Calculated properties

Crystal, Case, Method, Remark, Result
clean W(110), "reaction Ru(tmm)(CO)3 → Ru(tmm)(CO)3* (between the inhibitors; Ru(tmm)(CO)3 = tricarbonyl(trimethylenemethane)ruthenium) at a full inhibitor layer of butanal (bound by butanal → C4H7O* + ½ H2; 4.0 per nm²), less one molecule per cell,, supercell area 1.48 nm², p_gas = 10 Pa", transition-state theory on rev-vdW-DF2//r2SCAN+rVV10, "not checked against measurements; from a constrained structure, not a true saddle; the inhibitors move aside, over an unknown barrier; the top may be a constrained point on the way into the layer; the top may be too high; with estimated vibrations", "log10 of the first-order rate constant for reaction of the adsorbed species, in s⁻¹, at 250 °C 0.7"
bare Cu(111), "reaction Ru(chd)(CO)3 → Ru(CO)3* + chd* (Ru(chd)(CO)3 = tricarbonyl(1,3-cyclohexadiene)ruthenium) at a full inhibitor layer of 3-hexyne (bound by hexyne → C6H9* + ½ H2; 2.7 per nm²), less one molecule per cell,, 1.48 nm² cell, gas at 10 Pa", transition-state theory on rev-vdW-DF2//r2SCAN+rVV10, "not checked against measurements; from a constrained structure, not a true saddle; the inhibitors move aside, over an unknown barrier; the top may be a constrained point on the way into the layer; with estimated vibrations", "log10 of the first-order rate constant for reaction of the adsorbed species, in s⁻¹, at 250 °C 6.3"
a-Si3N4 slab terminated by NH2 (4.3 nm⁻²) and NH (4.3 nm⁻²), "reaction N-H* + HfCp(NMe2)3 → N-Hf(C5H5)(NMe2)2* + HNMe2 (HfCp(NMe2)3 = (cyclopentadienyl)tris(dimethylamido)hafnium) at a full inhibitor layer of octylphosphonic acid (bound by OctPO3H2 + NH2* → PC8H18O3* + NH3; 4.3 per nm²), less one molecule per cell,, supercell area 1.16 nm², p_gas = 10 Pa", transition-state theory on HSE06-D3(BJ)//r2SCAN+rVV10, "not checked against measurements; from a constrained structure, not a true saddle; its edge-sharing tetrahedra may be unusually reactive; one patch of a glass that a learned potential made; the reference layer relaxed to a lower form; the slab has a lower form; with estimated vibrations", "log10 of the first-order rate constant for reaction of the adsorbed species, in s⁻¹, at 250 °C -52.5"
"aminated monoclinic HfO2(001), with 3.8 bridging NH2 and 3.8 bridging OH per nm²", "reaction MoOCl4 → MoOCl3* + Cl*, 1.06 nm² cell, gas at 10 Pa", transition-state theory on HSE06-D3(BJ)//r2SCAN+rVV10, r2SCAN+rVV10 missed its lab check on sticking probabilities; the saddle may be that of another motion; the slab has a lower form, "log10 of the first-order rate constant for reaction of the adsorbed species, in s⁻¹, at 250 °C 11.3"
amorphous-like RuO2 layer on Ru(0001) with 3.8 surface OH per nm² (modelling Ru's native oxide), "reaction O-H* + Ru(EtCp)2 → O-Ru(EtCp)* + EtCpH (Ru(EtCp)2 = bis(ethylcyclopentadienyl)ruthenium) at a full inhibitor layer of pyridine (bound by pyridine → pyridine*; 1.9 per nm²), less one molecule per cell,, supercell area 1.57 nm², p_gas = 10 Pa", transition-state theory on optB88-vdW//r2SCAN+rVV10, not checked against measurements; its electronic state is in doubt; one patch of a glass that a learned potential made; with estimated vibrations, "log10 of the first-order rate constant for reaction of the adsorbed species, in s⁻¹, at 250 °C -3.9"
clean Co(0001), "reaction MoO2Cl2 → MoOCl2* + O* at a full inhibitor layer of butylphosphonic acid (bound by BuPO3H2 → PC4H10O3* + ½ H2; 5.4 per nm²), less one molecule per cell,, supercell area 1.47 nm², p_gas = 10 Pa", transition-state theory on optB88-vdW//r2SCAN+rVV10, "not checked against measurements; from a constrained structure, not a true saddle; the inhibitors move aside, over an unknown barrier; the top may be a constrained point on the way into the layer; with estimated vibrations", "log10 of the first-order rate constant for reaction of the adsorbed species, in s⁻¹, at 400 °C 4.3"
bare TiN(100) slab, "reaction Mo(CO)6 → Mo(CO)5* + CO* at a full inhibitor layer of methanesulfonic acid (bound by MeSO3H → CH3SO3* + ½ H2; 5.6 per nm²), less one molecule per cell,, supercell area 1.78 nm², p_gas = 10 Pa", transition-state theory on optB88-vdW//r2SCAN+rVV10, "not checked against measurements; a surface atom is drawn up, over an unknown barrier; from a constrained structure, not a true saddle; its electronic state is in doubt; with estimated vibrations", "log10 of the first-order rate constant for reaction of the adsorbed species, in s⁻¹, at 250 °C -30.5"
clean Ru(0001), "reaction Hf(NMe2)4 → Hf(NMe2)3* + NMe2* (Hf(NMe2)4 = tetrakis(dimethylamido)hafnium) at a full inhibitor layer of CF3C2H4SH (bound by CF3C2H4SH → C3H4SF3* + ½ H2; 5.7 per nm²), less one molecule per cell,, supercell area 1.57 nm², p_gas = 10 Pa", transition-state theory on rev-vdW-DF2//r2SCAN+rVV10, "not checked against measurements; a surface atom is drawn up, over an unknown barrier; from a constrained structure, not a true saddle; the reference layer relaxed to a lower form; with estimated vibrations", "log10 of the first-order rate constant for reaction of the adsorbed species, in s⁻¹, at 250 °C -55.1"